We ran r²SCAN molecular dynamics on the recoil ejection of H from the surface of Si(111):H (1 H on each outermost Si) (one run with a 3.886 eV kick on the outermost H atom, surface bond count 1 (H-Si), 25° from the outward normal at a random open azimuth, 1.15 nm² surface cell at 0 K) and found that its displacement of H along the outward surface normal after 2.46 fs is 0.56 Å, its displacement of H along the outward surface normal after 5.24 fs is 1.00 Å, its displacement of H along the outward surface normal after 10.72 fs is 1.54 Å, its displacement of H along the outward surface normal after 18.07 fs is 2.03 Å and its displacement of H along the outward surface normal after 27.63 fs is 2.55 Å.